Simulation summary

We ran rigid-ion Morse (force field) on SnZr3O8 (Cm, no. 8) and found that its max. Γ phonon freq. (computed cell) is 1003 cm^-1 and its mixing enthalpy with respect to C2/m SnO2 and C2/m ZrO2 is 1.412 meV per atom.
We ran DFT (PBEsol) on AgSrSi (P63/mmc, no. 194) and found that its lowest Γ-point phonon frequency excluding acoustic modes (imaginary reported as negative) is 68.28 cm^-1, its phonon-limited basal-plane resistivity at 300 K is 24.16 μΩ cm, its c-axis electron-phonon resistivity at 300 K is 261.0 μΩ cm, its λep is 0.514 and its electron mean free path λ (300 K) is 4.642 nm.